Computed values

We ran PBEsol ΔSCF on r2SCAN+rVV10 geometries on a Se atom (in HSe; bonded to H, and to 2 Ta of the surface) of reacted H2Se (split into HSe (on Ta) and H (on N)) on adsorbate-free cubic-phase TaN(100) with structural distortion (at a coverage of 0.65/nm²) (remark: its lab check passed, but had no case like this; the thin slab distorts; the surface is metastable, as it has a lower form; the slab is probably too thin, so it may be 0.4 eV off; its calibration, in a metal, may not carry over; other products may be lower) and found that its E$_{B}$(Se 3d5/2) (E$_{F}$ = 0, calibrated to one experimental line) is 54.55 eV.